{"compound": "ordered CsCdBr0.5Cl2.5", "space_group": "Cm", "method": "r²SCAN+rVV10", "remark": "doubtful", "hole mass (harmonic mean over directions) [m_e]": 2.366}
{"compound": "In3Ga2P5", "space_group": "Imm2", "method": "r²SCAN", "hole mass (harmonic mean over directions) [m_e]": 0.204}
{"compound": "BeCuAgSiS4", "space_group": "I-4", "method": "r²SCAN", "hole mass (harmonic mean over directions) [m_e]": 0.614, "highest zone-centre vibration of the computed cell [cm⁻¹]": 566.4, "energy of mixing from BeCu2SiS4 and BeAg2SiS4 in the I-42m structure [meV/atom]": 24.46}
{"compound": "Na2SrSnCl6 (sodium strontium tin chloride)", "space_group": "R3", "method": "PBEsol", "hole mass (harmonic mean over directions) [m_e]": 3.806, "shear modulus (Hill average) [GPa]": 7.72, "Young's modulus (Hill average) [GPa]": 20.77, "elastic constant C11 [GPa]": 34.06, "elastic constant C12 [GPa]": 20.20}
{"compound": "YSi2TaO8", "space_group": "I-4m2", "method": "PBEsol", "hole mass (harmonic mean over directions) [m_e]": 2.419, "shear modulus (Hill average) [GPa]": 98.41, "Young's modulus (Hill average) [GPa]": 256.2, "elastic constant C11 [GPa]": 404.8, "elastic constant C12 [GPa]": 60.21}
{"compound": "ScAsO4", "space_group": "P2/c", "method": "vdW-DF", "hole mass (harmonic mean over directions) [m_e]": 2.843}
{"compound": "ordered K2NaP0.5Sb0.5", "space_group": "P-6m2", "method": "PBEsol", "hole mass (harmonic mean over directions) [m_e]": 0.531, "shear modulus (Hill average) [GPa]": 10.24, "Young's modulus (Hill average) [GPa]": 25.53, "elastic constant C11 [GPa]": 33.26, "elastic constant C12 [GPa]": 12.01}
{"compound": "SrPb3S4 (strontium lead sulfide)", "space_group": "Cmmm", "method": "PBEsol", "remark": "doubtful", "hole mass (harmonic mean over directions) [m_e]": 0.123}
{"compound": "K2Mg2AsP", "space_group": "P4mm", "system": "1 + 1 superlattice", "method": "rMGGAC", "remark": "doubtful", "hole mass (harmonic mean over directions) [m_e]": 0.806}
{"compound": "BaMgTe2 (barium magnesium telluride)", "space_group": "Cmcm", "method": "LDA", "hole mass (harmonic mean over directions) [m_e]": 0.404}
{"compound": "Cs3Na3H4F2", "space_group": "Amm2", "method": "vdW-DF2", "hole mass (harmonic mean over directions) [m_e]": 1.506}
{"compound": "BeCd2Zn2Se5 (beryllium cadmium zinc selenide)", "space_group": "Imm2", "method": "PBEsol", "hole mass (harmonic mean over directions) [m_e]": 0.231, "shear modulus (Hill average) [GPa]": 24.16, "Young's modulus (Hill average) [GPa]": 64.10, "Poisson's ratio (Hill average)": 0.326, "longitudinal speed of sound in a polycrystal [km/s]": 4.162}